When Rb2WClI3Br2 (space group Cm) is calculated with r2SCAN meta-GGA (remark: doubtful: the cell and its end members may not have kept one structure), the mixing enthalpy with respect to I4mm Rb$_{2}$WClBr$_{5}$ and I4mm Rb$_{2}$WClI$_{5}$ is -0.298 meV/atom.